Calculated properties

According to HSE06, HfIr2Si2 [I4/mmm, tetragonal] has a lowest optical phonon frequency at Γ (imaginary shown as negative) of 78.94 cm-1. At the LDA level, Pt [R-3m] shows a basal-plane ρλ of 3.794 10⁻¹⁶ Ω m² and a product of resistivity and electron mean free path along the c direction of 5.880 10⁻¹⁶ Ω m².